Calculated properties

PbGe2C [P-6m2] / PW91 / bulk modulus 58 GPa
BaLi₂S₂ [P-3m1, No. 164] / LDA / bulk modulus 44 GPa